DFT results

Within r²SCAN, Al2Gd6SiS14 in No. 143 is found to have a magnetic moment of 0.00 μB/atom.
TiMg7 in No. 225 was studied in r²SCAN (remark: metallic, and in good metals electrons carry most of the heat), where its bulk over shear modulus equals 1.99, its longitudinal sound speed equals 5.98 km/s, its transverse sound speed equals 3.28 km/s, its mean sound speed equals 3.66 km/s, its Debye temperature equals 390 K and its minimum lattice thermal conductivity equals 0.89 W/(m K).
Within r2SCAN+rVV10 shifted to the HSE06 gap, CsRb5Bi2 in P3m1 is found to have a refractive index at long wavelengths of 2.82, an electronic permittivity of 7.93, a refractive index at 589 nm of 2.27, a birefringence at long wavelengths of 0.234, a birefringence at 589 nm of 0.260 and an onset of direct absorption at 1 per μm of 0.57 eV.
Within r²SCAN, Sn3Ag4Ba2Sb in No. 115 (remark: metallic, and in good metals electrons carry most of the heat) is found to have a bulk over shear modulus of 3.25, a longitudinal sound speed of 3.25 km/s, a transverse sound speed of 1.52 km/s, a mean sound speed of 1.71 km/s, a Debye temperature of 169 K and a minimum lattice thermal conductivity of 0.39 W/(m K).
thallium(I) tungstate in No. 164 was studied in r²SCAN, where its electrons per atom (filled shells, Tl 6s) equals 1.8, its band centre from the valence band top (filled shells, Tl 6s) equals -2.74 eV, its electrons per atom (filled shells, Tl 6p) equals 0.5, its band centre from the valence band top (filled shells, Tl 6p) equals -3.06 eV, its electrons per atom (filled shells, W 5d) equals 3.2 and its band centre from the valence band top (filled shells, W 5d) equals -3.93 eV.
ZnAlMoO4 in Cmcm was studied in r2SCAN+U, where its electron effective mass equals 0.39 m_e.
Within r²SCAN, AuAg2K2 in No. 71 is found to have a nearest neighbours (Ag–Ag) of 2.76 Å, a nearest neighbours (Ag–Au) of 2.83 Å and a nearest neighbours (K–Au) of 3.43 Å.
Tl3RbCs2Br6 in No. 12 was studied in r2SCAN+rVV10, where its quadrupole coupling size (Rb) equals 5.45 MHz and its highest NQR line (Rb) equals 2.77 MHz.